{"compound": "nickel germanide", "system": "(10-10) film, about 10 Å thick, with Ru for the outermost Ni", "method": "LDA", "WF [eV]": 4.51}
{"compound": "AuGe2LaPd", "space_group": "P4/nmm", "system": "(100) facet, 6.6 Å film", "method": "GGA-PBEsol", "WF [eV]": 4.14}
{"compound": "ordered In0.5Ga0.5O", "space_group": "R-3m", "system": "(10-10) facet, 5.2 Å film", "method": "LDA", "WF [eV]": 5.85}
{"compound": "AuInZr", "space_group": "P63mc", "system": "(11-20) facet, 4.6 Å film", "method": "TM", "WF [eV]": 4.35}